{"compound": "MgHf3N", "space_group": "Pm-3m", "method": "SevenNet-0 (machine-learned potential)", "volume [Å³ per atom]": 18.4}
{"compound": "Ba2ZrTiN4", "space_group": "#82", "method": "r²SCAN", "density [g/cm³]": 5.357, "mean distance to the nearest neighbour [Å]": 2.158, "lattice constant a [Å]": 5.898, "lattice constant c [Å]": 8.372, "mean distance from the Ti site to its 4 nearest neighbours [Å]": 1.933}
{"compound": "LuAl3O6", "space_group": "R3", "method": "PBEsol", "elastic Debye temperature [K]": 654.5}
{"compound": "beta-Ti3Au", "space_group": "#223", "method": "MS-PBEl", "density of states within about 0.2 eV of the Fermi level [states/eV per atom]": 0.914}
{"compound": "Ba2LaTaO6", "space_group": "R-3", "system": "+1.6% uniaxial strain along [1-100]", "method": "HSE06", "remark": "doubtful: a reported test of magnetic order or of stability may not show what is said of it", "energy relative to the unstrained cell [meV/atom]": 0.596}
{"compound": "CsCl-type KH", "space_group": "Pm-3m", "experimental value": "KH (cubic, Fm-3m): refractive index = 1.453 (at 589 nm)", "method": "r2SCAN+D4", "mean electronic relative permittivity": 2.909, "long-wavelength refractive index (mean over directions)": 1.706, "birefringence (extraordinary less ordinary index)": 0.000}
{"compound": "CsNa2Sb", "space_group": "#160", "method": "PBEsol", "shear modulus (Hill average) [GPa]": 6.23, "Young's modulus (Hill average) [GPa]": 15.85, "elastic constant C11 [GPa]": 34.32, "elastic constant C12 [GPa]": 8.67, "elastic constant C13 [GPa]": 1.81}
{"compound": "Ni5Al3", "space_group": "#65", "system": "biaxial ε_∥ = +1%, (010) plane", "method": "r²SCAN", "density of states within about 0.2 eV of the Fermi level [states/eV per atom]": 0.464, "energy relative to the unstrained cell [meV/atom]": 1.793, "mean in-plane stress, positive in tension [GPa]": 2.494}
{"compound": "SrCa5Ge2O2", "space_group": "#139", "method": "r²SCAN", "density [g/cm³]": 3.571, "mean distance to the nearest neighbour [Å]": 2.567, "lattice constant a [Å]": 6.697, "lattice constant c [Å]": 9.647, "mean distance from Ca to its 2 nearest neighbours [Å]": 2.363, "mean distance from Sr to its 2 nearest neighbours [Å]": 2.485}
{"compound": "KRhSe2", "space_group": "#160", "method": "PET-OMAD-S (machine-learned potential)", "energy of formation [eV per atom]": -0.72}
{"compound": "LaYNiCu", "space_group": "#38", "method": "LDA", "energy of formation [eV per atom]": -0.26}
{"compound": "SnSiGe4N8", "space_group": "#6", "method": "PBEsol", "mean electron mass [electron masses]": 0.27}